[ωB97M-V/SMD//B3LYP-D4] acid-promoted Si-O bond cleavage of Si(CH2NH2)(OH)2-OSiH3 by H3O⁺ in aqueous solution, a cluster model for low-k dielectrics and silane monolayers, 3 further explicit waters, etchant at 1 mol/L, associative path (remark: this method missed its lab check): log k2 (Eyring, per bond, k2 in M⁻¹ s⁻¹, 25 °C, infinite dilution) = 7.9